(010) Ag4SiSe4 surface in Cm, 17.6 Å film
functional: DFT-r2SCAN
surface energy: 0.23 J/m2

NaPbIrH6 in F-43m, Ir-site Ni, 1 in 4
functional: DFT-PBEsol
substitution energy: 2.31 eV

BaPt2Ga2 in I4/mmm
functional: DFT-r2SCAN
lattice constant a: 4.418 Å
lattice constant c: 10.97 Å

SrAg9Zn3 in C2/m
functional: vdW-DF3-opt2
density of states within about 0.4 eV of the Fermi level: 0.339 states/eV per atom

Ca2MnAlO5 in Ima2, Cl substituting for O (next to 2 Al), 1 in 20
functional: DFT-r2SCAN
remark: doubtful: two programs disagree under PBEsol
spin polarisation near the Fermi level: 99.98 %

(11-20) BaBi2O6 surface in P-31m, 11.2 Å film
functional: DFT-HSE06
calculated band gap: 2.75 eV
experimental value: bulk BaBi2O6 (PbSb2O6 type, P-31m): band gap = 1.93 eV

Y2Sc3In2N7 in R3m, Sc-site Hf (site 3 of 3), 1 in 9
functional: DFT-r2SCAN
remark: doubtful
substitution energy: 0.09 eV

MnFe3Pt4Ni8 in Pmm2
functional: DFT-HSE06
remark: doubtful: it includes the strain energy of another functional's geometry
formation energy: -0.38 eV/atom

ordered Hf0.75Zr0.25O2 in Pm, O-site N (site 2 of 8), 1 in 16
functional: DFT-HSE06
remark: doubtful: it includes the strain energy of another functional's geometry
substitution energy: 5.21 eV

ordered Hf2Se0.5S0.5 in P-6m2, neutral missing S atom, 24-atom cell, from the pure elements
functional: DFT-HSE06
remark: doubtful: it includes the strain energy of another functional's geometry
formation energy: 4.56 eV

Cs3RbC4O4 in Amm2
functional: DFT-HSE06
calculated band gap: 3.47 eV

Ba3Cu2Si4 in C2/m
functional: HISS+SOC
density of states within about 0.2 eV of the Fermi level: 0.455 states/eV per atom